Simulation summary

Task: estimate the ωB97M-V//ωB97X-D3(BJ) result for the gas-phase dissociative ionization e⁻ + Rh(C5Me5)(cod) → Rh(C5Me5)⁺ + cod + 2 e⁻ (cod: 1,5-cyclooctadiene) (remark: not checked against measurements).
Answer: thermochemical threshold energy at 0 K 9.23 eV

Q: What does DD-PBE0 on HSE06 geometries give for the point defect P_O in magnesium oxide (MgO) (space group Fm-3m, cubic) (charge +2, spin 1/2, about C2 symmetry, nucleus: O with 6 Mg at 2.07 to 2.14 Å, 3.24 Å from the atom with the most spin, mean of 2 alike) (remark: this charge is never the stable one)?
A: The isotropic ¹⁷O hyperfine coupling a is -4.52 MHz, the axial ¹⁷O hyperfine coupling b (A∥ = a + 2b) is -2.43 MHz, the quadrupole coupling eQVzz/h of ¹⁷O is 0.51 MHz and the net spin on the atom (in its Voronoi cell) is 0.013 electrons.

Task: estimate the HSE06 on r2SCAN geometries result for an O atom (neighbours Zn at 1.92 Å (which has 4 O), Zn at 2.08 Å (5 O), Zn at 2.14 Å (5 O), In at 2.19 Å (6 O); 2.4 Å from the defect) at interstitial H (charge 0; as H on metal; nearest metals Zn at 1.8 Å, Zn at 1.8 Å, Zn at 1.8 Å, In at 2.9 Å and Zn at 3.3 Å) in amorphous In-Ga-Zn-O (In:Ga:Zn = 5:1:6) (remark: a learned potential made the glass; the structure isn't a minimum in HSE06; this form is never the stable one in HSE06).
Answer: isotropic ¹⁷O hyperfine coupling -22.2 MHz, principal ¹⁷O hyperfine value (smallest in size) 1.9 MHz, principal ¹⁷O hyperfine value (middle in size) 2.5 MHz and principal ¹⁷O hyperfine value (largest in size) -71.1 MHz

Q: What does ωB97M-V/SMD//B3LYP-D4 with no outer waters give for the aqueous conversion of [Pb(NH2OH)(H2O)5]²⁺ (distorted pentagonal pyramidal, singlet, ligand bound by 1 O on N, protonated at amine N) to [Pb(NH2OH)(H2O)3]²⁺ (seesaw, singlet, ligand bound by 1 O on N, protonated at amine N) (balanced by liquid water; ligand, in any protonation state: hydroxylamine) (remark: not checked against measurements)?
A: The standard Gibbs energy change at 25 °C is -10.9 kJ/mol.

Task: estimate the HSE06 result for the (Ge_Ga + V_N) complex in α-gallium nitride (global-minimum configuration found for each charge state) (remark: the pair may not be bound; not checked against measurements).
Answer: lowest principal value of the elastic dipole (positive if it expands the crystal) (charge +2, Fermi level at the valence band top) -0.6 eV, middle principal value of the elastic dipole (positive if it expands the crystal) (charge +2, Fermi level at the valence band top) 2.6 eV and highest principal value of the elastic dipole (positive if it expands the crystal) (charge +2, Fermi level at the valence band top) 3.7 eV

Q: What does CCSD(T)//PBE0-D3(BJ) give for the gas-phase reaction Ge(CF3)Cl3 → GeCl3 + CF3?
A: The bond dissociation enthalpy at 298 K is 291.5 kJ/mol.

Q: What does HSE06 on r2SCAN geometries give for an extra Ru atom in amorphous AlN (charge 0, mean over cells' lowest sites) (remark: not checked against measurements; a learned potential made the glass)?
A: The solution energy (against a free Ru atom) is -2.94 eV.

Q: What does r2SCAN ΔSCF on r2SCAN+rVV10 geometries give for an N atom (in C9H17N2Zr; bonded to 2 C and Zr, and to Zn of the surface; one of 2 alike) of reacted ZrCp(NMe2)3 (split into C9H17N2Zr (on O and Zn) and C2H6N (on Ga)) on bare amorphous InGaZnO4 (coverage 0.86 per nm²) (remark: its lab check passed, but had no case like this; one small patch, and a learned potential made the glass; other products may be lower)?
A: The core-level N 1s binding energy (from the vacuum level of the adsorbate-free surface, calibrated to one measured line) is 404.62 eV.

Q: What does optB88-vdW//rev-vdW-DF2 give for the reaction CH3C(O)CHCHCHCH* → CH3C(O)CHCHCHC* + H* on Ru(0001) (remark: the same calculation in rev-vdW-DF2 missed its lab check)?
A: The activation barrier from the adsorbed reactant is 0.31 eV.

Q: What does RPBE on r2SCAN+rVV10 geometries give for θ-TaN(0001), with a full layer of NH in the places of the next N (remark: an idealized termination)?
A: The work function is 2.75 eV.

Task: estimate the ωB97X-D3(BJ) result for the gas-phase reaction between VCl4 and atomic H yielding VCl3 and HCl by abstraction.
Answer: reaction entropy at 298 K and 1 bar 46.8 J/(mol K) and zero-point contribution to the reaction enthalpy 12.3 kJ/mol

Task: estimate the r2SCAN result for the I2 stacking fault on (0001) in beryllium oxide (BeO) (space group P63mc, hexagonal) (stretched by 3% perpendicular to the plane, with the work term for that constant stress included) (remark: not checked against measurements).
Answer: fault energy 63.3 mJ/m²

Task: estimate the CCSD(T)//PBE0-D3(BJ) result for the gas-phase reaction Sc(NMe2)3 + NH3 → Sc(NH2)(NMe2)2 + HNMe2 (remark: not checked against measurements).
Answer: reaction enthalpy at 298 K 1.4 kJ/mol

Task: estimate the ωB97X-D3(BJ) result for gaseous MnI(CO)4⁻ (doublet, anion of: tetracarbonyliodomanganese).
Answer: Hirshfeld spin population on each carbonyl ligand 0.05

Q: What does transition-state theory on ωB97M-V//r2SCAN+rVV10 give for dichlorodimethylsilane adsorbed on non-crystalline Al2O3 with 7.2 surface OH groups per square nanometer (supercell area 1.11 nm², p_gas = 10 Pa) (remark: not checked against measurements; one patch of a glass that a learned potential made; the slab has a lower form)?
A: The log10 of the equilibrium fractional coverage by the intact molecule, ignoring reactions (250 °C) is -5.4.

Q: What does transition-state theory on HSE06-D3(BJ)//r2SCAN+rVV10 give for the reaction O-H* + HfCl4 → O-HfCl3* + HCl at a full inhibitor layer of butyl(dimethylamino)dimethylsilane (bound by SiMe2(nBu)(NMe2) + H* → SiC6H15* + C2H7N; 2.1 per nm²) on amorphous SiO2 with 4.1 OH per nm² (1.45 nm² cell, gas at 10 Pa) (remark: not checked against measurements; an unconfirmed saddle; one patch of a glass that a learned potential made; the slab has a lower form; with estimated vibrations)?
A: The Arrhenius activation energy of the reaction from the adsorbed state (250 °C) is 0.92 eV, the log10 of the rate constant of the reaction from the adsorbed state in s⁻¹ (250 °C) is 4.2, the log10 of the reverse rate constant in s⁻¹ (250 °C) is 11.9 and the log10 of the reaction probability per collision (250 °C) is -4.1.